First-principles data

tetragonal GeHf3 (101) surface (P4_2/n) by r2SCAN+rVV10 => work function Φ 3.82 eV